First-principles data

According to r2SCAN+rVV10, a single Bi adatom on Au(100) has a nearest-neighbor Au distance at the lowest-energy site of 2.78 Å, a h_ad at the global-minimum site (zero at the clean surface's outermost atom) of 1.79 Å, a Bader charge at the most stable site of 0.58 e and an unsigned Hirshfeld spin moment of the adatom in its ground-state adsorption site of 0.00 μ_B.